Calculated properties

orthorhombic trinickel phosphide in Pnma / DFT (PBEsol) / formation energy -0.49 eV/atom [measured: Ni3P (I-4): formation enthalpy = -0.5187 eV/atom (298 K, relative to white phosphorus)]
monoclinic Ge5Te4I2 in C2 / vdW-DF-cx / formation energy -0.15 eV/atom